First-principles data

When a surface Zn atom (bonded to 3 O, and to O of the adsorbate; 1.6 Å below the adsorbate-free surface's top heavy atom) beside intact adsorbed acetic acid on pristine am-InGaZnO4 surface (adsorbate coverage of 0.86 per nm²) is calculated with PBEsol ΔSCF on r2SCAN+rVV10 geometries (remark: its lab check passed, but had no case like this; one small patch, and a learned potential made the glass; its calibration, in a metal, may not carry over; at best metastable, as a reacted form is lower), the Zn 2p3/2 binding energy (referenced to the vacuum level of the adsorbate-free surface, calibrated to one measured line) is 1027.27 eV.